Calculated properties

| formula | symmetry | theory | cell volume per atom [Å3/atom] |
|---|---|---|---|
| Cs5Cu4O9 | Imm2 | DFT-r2SCAN | 23.9 |
| Pb2SnF6 | C2/m | DFT-PBE | 19.0 |